First-principles data

With HISS, we obtain for a (100)-oriented LaPt$_2$Ge surface [Pnma, no. 62] (7.6 Å film) a density of states within about 0.2 eV of the Fermi level of 0.466 states/eV per atom.

With HSE, we obtain for a (110)-oriented MgPtCuIn surface [F$\bar{4}$3m, no. 216] (4.5 Å film) a density of states within about 0.2 eV of the Fermi level of 0.431 states/eV per atom.

With r²SCAN+rVV10, we obtain for substitutional Fe on the Ni site in L12 PtNi$_3$ [Pm$\bar{3}$m, no. 221] (1 in 24) a density of states within about 0.4 eV of the Fermi level of 1.065 states/eV per atom, a spin polarisation near the Fermi level of -70.69 %, a net spin moment of the cell of 25.4 μB and a largest spin moment on one atom of 3.282 μB.

With GGA-PBEsol, we obtain for substitutional Ru on the Al site in delafossite copper(I) aluminate [R$\bar{3}$m, no. 166] (1 in 7) a net spin moment of the cell of 1 μB and a largest spin moment on one atom of 0.613 μB.

With r²SCAN, we obtain for a (010)-oriented Ag$_2$HgGeSe$_3$Te surface [Cm, no. 8] (4.2 Å film) a surface energy of 0.3 J/m².

Calculations on TlCuMnSe$_2$ [I$\bar{4}$m2, no. 119] with GGA-PBEsol (remark: not the ground state; doubtful: the moment doesn't fit the electron count, so bands are partly filled on this k-mesh) yield a calculated gap between filled and empty levels of 0.000 eV.

Calculations on ordered Al$_{0.5}$In$_{0.5}$N [Cmmm, no. 65] with r²SCAN yield a mean distance from In to its 4 nearest neighbours of 2.153 Å.

Calculations on a (11$\bar{2}$0)-oriented ordered Ti$_2$CGe$_{0.5}$Sn$_{0.5}$ surface [P$\bar{6}$m2, no. 187] (4.7 Å film) with r²SCAN yield a work function of 3.4 eV.

Calculations on Sr substituting for K in RbKAlF5 [Pmmm] (1 in 4) with PBEsol+D3(BJ) yield a calculated widest gap near the Fermi level of 6.187 eV and a calculated gap between filled and empty levels of 0.000 eV.

With HSE, we obtain for a (110)-oriented SnGe$_2$Se$_2$Te surface [Cmc2$_1$, no. 36] (5.7 Å film) a calculated smallest direct gap of 1.750 eV.

Calculations on neutral antisite Re on the Mo sublattice in Mo$_2$VReTe$_8$ [Imm2, no. 44] (24-atom cell) with r²SCAN+rVV10 (remark: doubtful) yield a calculated widest gap near the Fermi level of 0.288 eV and a calculated gap between filled and empty levels of 0.000 eV.

With HSE, we obtain for VPd6CuAu [Cm] a density of states within about 0.4 eV of the Fermi level of 0.400 states/eV per atom, a spin polarisation near the Fermi level of 1.12 % and a largest spin moment on one atom of 1.752 μB.